Computed values

hybrid DFT (HSE06) predicts that a substitutional Fe impurity at the Ti site (Fe_Ti) in anatase (TiO2) (charge +1, spin 3/2, about D2d symmetry, nucleus: Ti with 6 O at 1.91 to 2.01 Å, 3.8 Å from the atom with the most spin, mean of 4 alike) (remark: a lower, rearranged state exists) has an atomic spin population (Voronoi partitioning) of 0.003 electrons and an integrated d spin density inside the atomic PAW sphere of 0.003 electrons.

hybrid DFT (HSE06) predicts that the C–C complex (C_O–C_O) in quartz (SiO2) (P3_221) (charge -1, spin 1/2, about C1 symmetry, nucleus: Si with 3 O at 1.63 to 1.66 Å and 1 C at 1.81 Å, 1.81 Å from the atom with the most spin) has an atomic spin population (Voronoi partitioning) of 0.046 electrons, an atomic s spin population ρs (PAW sphere) of -0.001 electrons, an integrated p spin density inside the atomic PAW sphere of 0.008 electrons and an integrated d spin density inside the atomic PAW sphere of 0.013 electrons.